First-principles data

PdTeSe(11-20) slab (P3m1), 9.8 Å film | BLYP (remark: doubtful: it includes the strain energy of another functional's geometry) | surface energy: 0.36 J/m²